Calculated properties

crystal & case & theory & remark & internal electric field along the film normal (positive along the polarization) [MV/cm] \\
\hline
short-circuited IrO₂(101)/P4mm-PbZr₀.₅Ti₀.₅O₃(001)/IrO₂(101) heterostructure with O-terminated IrO₂ at both interfaces & 11 cation planes thick, ending in PbO, ordered alloy, rutile IrO2 strained to fit the film, single domain & RPBE on r²SCAN+rVV10 geometries & not checked against measurements; the electrode is strained by up to 5.9%; an interface reacted & -2.1 \\